Calculated properties

When Ru5Co7 [P3m1, #156] is calculated with r²SCAN, the formation energy from the elements is 0.1 eV atom⁻¹.